DFT results

Within RPBE-D3//r2SCAN+rVV10, WF6 adsorbed on amorphous SiO2 with 4.1 OH per nm² (coverage 0.69 per nm², intact) (remark: the same calculation in r2SCAN+rVV10 missed its lab check; one small patch, and a learned potential made the glass; the surface is metastable, as it has a lower form; at best metastable, as a reacted form is lower in r2SCAN+rVV10) is found to have an electronic adsorption energy ΔE_ads, exothermic negative of -0.54 eV.
the AlCl₃/Si(100) adsorption system, bare p(2×2) substrate with buckled dimers (coverage 0.85 per nm², intact) was studied in RPA+rSE@PBEsol//r2SCAN+rVV10 (remark: not checked against measurements; counts from the monomer, though the vapour can be largely dimers), where its electronic adsorption energy ΔE_ads, exothermic negative equals -2.11 eV.